r2SCAN meta-GGA predicts that BaCaSnBiO6 [F-43m, #216] (in the BaSrSnBiO6 lattice) has an average nearest-neighbour interatomic distance of 2.254 Å and a mean distance between the calcium site and the 12 closest atoms of 2.994 Å. CHGNet 0.3.0 (machine-learned potential) predicts that Hf4TiAl3 [Fmmm, #69] (+3% (001) biaxial strain) has a cell volume per atom of 19.6 A^3/atom. PBEsol+D3(BJ) predicts that Bi2Te3 [P-3m1, #164] (-1% (0001) biaxial strain) has an electron band mass of 0.11 m_0. In experiments on unstrained Bi2Te3 (tetradymite, R-3m), the electron mass is 0.58 m_e (density-of-states). SCAN+rVV10 predicts that NaAuC2 [P4/mmm, #123] has a cell volume per atom of 17.4 A^3/atom.